r²SCAN+rVV10 gives the (103) surface of Ba8Ag7InTe8F8 (I-4m2) a surface formation energy of 0.55 J/m^2.

DFT-LDA gives the (331) surface of Ti2MoIr (Fm-3m) a surface formation energy of 3.11 J/m^2.